First-principles data

crystal, system, method, O Bader charge q (ground state) [e], Bader charge difference Δq of O (defective minus pristine crystal) [e]
A-lanthanum sesquioxide, "point defect C_La, charge +1, on the O site with 4 La at 2.37 to 2.45 Å, atom: O with 5 La at 2.42 to 2.87 Å, 3.5 Å from the defect", DFT-r2SCAN, -1.40, 0.04